Formula  Symmetry  System  Theory  Remark  Result
beta-Ga2O3  C2/m  Cl on O's site next to Li on Ga's site, charge -1, on the Ga site with 4 O at 1.84 to 1.87 Å and the O site with 3 Ga at 1.84 to 1.94 Å  DFT (r2SCAN)  -  mean Bader charge on 3 O atoms at 2.2 Å from the defect centre -1.32 e; mean Bader charge on 2 Ga atoms at 3.0 Å from the defect centre 1.91 e; mean Bader charge on 2 Ga atoms at 3.1 Å from the defect centre 1.95 e; mean Bader charge on 2 O atoms at 3.1 Å from the defect centre -1.30 e; mean Bader charge on 2 Ga atoms at 3.6 Å from the defect centre 1.98 e; Ga Bader charge (one atom, 3.7 Å from the defect center) 1.99 e
uncovered (110) face of tungsten  -  O atom (bonded to C, and to 2 W of the surface; one of 2 alike) of intact adsorbed CoCp(CO)2, adsorbed at an areal density of 0.88/nm²  r2SCAN on r2SCAN+rVV10 geometries  at best metastable, as a reacted form is lower  ground-state q_Bader(O) -1.14 e; Bader charge of O with the core hole (hole charge included) -0.76 e; Bader electrons gained by the adsorbate upon core-hole creation (overestimates the charge transfer) 0.80
ordered Hf0.5Zr0.5O2  Pc  Ta-La pair (TaHf–LaHf), ferroelectric orthorhombic phase with alternating (001) planes of Hf and Zr, q = -2  DFT (r2SCAN)  the ground state's spin is unsure  O Bader charge (one atom, 4.1 Å from the defect center) -1.33 e; Zr Bader charge (one atom, 4.7 Å from the defect center) 2.65 e
α-tin monoxide  -  Y-Y pair (YSn–YSn), q = +2  DFT (r2SCAN)  -  O Bader charge (one atom, 4.9 Å from the defect center) -1.35 e; Sn Bader charge (one atom, 5.5 Å from the defect center) 1.26 e; O Bader charge (one atom, 5.6 Å from the defect center) -1.31 e; O Bader charge (one atom, 6.5 Å from the defect center) -1.31 e
a-Al2O3 functionalized with OH at 7.2 groups/nm²  -  surface O atom (bonded to 3 Al; accepting an H bond from O; 2.9 Å below the adsorbate-free surface's top heavy atom) beside intact adsorbed W(CO)6, adsorbed at an areal density of 0.90/nm²  r2SCAN on r2SCAN+rVV10 geometries  one small patch, and a learned potential made the glass; the surface is metastable, as it has a lower form; a bond of the surface opens  ground-state q_Bader(O) -1.62 e; Bader charge of O with the core hole (hole charge included) -0.93 e
(0001) surface of 4H-SiC with every top-layer Si atom terminated by a single OH  -  surface O atom (bonded to Si, and to C of the adsorbate; level with the adsorbate-free surface's top heavy atom) beside reacted CF2 (turned into CHF2 (with H from the slab, on O)), adsorbed at an areal density of 1.02/nm²  r2SCAN on r2SCAN+rVV10 geometries  an idealized termination; other products may be lower  ground-state q_Bader(O) -1.44 e; Bader charge of O with the core hole (hole charge included) -0.82 e
hydroxylated hexagonal La2O3(0001) with a surface OH concentration of 10.0 × 10¹⁴ cm⁻²  -  surface O atom (bonded to 3 La, and to Si of the adsorbate; 0.2 Å below the adsorbate-free surface's top heavy atom) beside the adsorbed product of the step O-H* + Si2Cl6 → O-Si(SiCl3)Cl2* + HCl (SiCl3 = trichlorosilyl), adsorbed at an areal density of 0.83/nm²  r2SCAN on r2SCAN+rVV10 geometries  one of several forms of this termination; the surface is metastable, as it has a lower form; the product may have lower forms; a little less sure, as it converged slowly  Bader charge of O with the core hole (hole charge included) -0.90 e
excess oxygen atom in a-Ru50Ti50  -  in one cell, at the highest saddle of the easiest endless path, with nearby atoms Ti 1.91, Ti 1.96, Ti 2.04, Ru 2.13 Å away  DFT (r2SCAN)  a learned potential made the glass  O net atomic charge (Bader partitioning) -1.27 e; approximate volume change per added O atom 6.4 Å3; greatest distance moved by a host atom (one of the ruthenium atoms) 0.32 Å
OH-terminated m-HfO2(001) (7.6 bridging OH nm⁻²)  -  surface O atom (bonded to 2 Hf, and to Hf of the adsorbate; 0.8 Å below the adsorbate-free surface's top heavy atom; one of 2 alike) beside the adsorbed product of the step O-HfCl3* + H2O → O-HfCl2(OH)* + HCl (earlier: HfCl4 binds at O-H and loses Cl as HCl), adsorbed at an areal density of 0.95/nm²  r2SCAN on r2SCAN+rVV10 geometries  the product may have lower forms  ground-state q_Bader(O) -1.30 e; Bader charge of O with the core hole (hole charge included) -0.79 e; range of initial-state O 1s core-level shifts among like atoms (max − min) 0.23 eV
Ta2C  P-3m1  interstitial O, most stable site, O next to 4 Ta  DFT (r2SCAN)  -  partial charge on oxygen from Bader analysis -1.34 e; O Bader volume 8.4 Å3
cubic Y2O3  Ia-3  Si on Y's site next to Si on Y's site, charge +2, on the Y site with 6 O at 2.25 to 2.33 Å, atom: O with 1 Si at 1.66 Å and 2 Y at 2.30 to 2.32 Å, 1.7 Å from the defect  DFT (r2SCAN)  -  O Bader charge q (ground state) -1.56 e; change in O Bader charge relative to the perfect crystal -0.09 e
Si(100)-(2×1) with every dimer capped by one OH and one H, the OH groups aligned on one side of the row  -  O atom (in a molecule with no bond to the surface; bonded to H and C; donating an H bond to O) of intact adsorbed EtCOOH, adsorbed at an areal density of 0.85/nm²  r2SCAN on r2SCAN+rVV10 geometries  the surface is metastable, as it has a lower form; at best metastable, as a reacted form is lower  ground-state q_Bader(O) -1.24 e; Bader charge of O with the core hole (hole charge included) -0.73 e; Bader electrons gained by the adsorbate upon core-hole creation (overestimates the charge transfer) 0.12